DFT results

Formula & Space group & Method & Magnetic moment [Bohr magnetons per atom] \\
\hline
Mg3MoN4 & No. 31 & r2SCAN & 0.00 \\
SnTe2 (tin ditelluride) & No. 164 & rev-vdW-DF2 & 0.00 \\
Sc3Sb2Se & No. 71 & r2SCAN+rVV10 & 0.00 \\
NaNb8In & No. 51 & r2SCAN+rVV10 & 0.00 \\
Cs3Lu3HfO8 & No. 176 & r2SCAN & 0.00 \\
CsSe3S3 & No. 2 & r2SCAN+rVV10 & 0.00 \\
Cu3Mg2SbO6 & No. 12 & r2SCAN & 0.00 \\
CsY2CuSe4 & No. 63 & HSE06 & 0.00 \\
Y2(O2)3 & No. 2 & r2SCAN & 0.00 \\
Y8ZrN11 & P4mm & r2SCAN & 0.00 \\
Sc4GeAs2Te4 & No. 10 & r2SCAN+rVV10 & 0.00 \\
Bi3IrO6 & No. 206 & HSE06 & 0.00 \\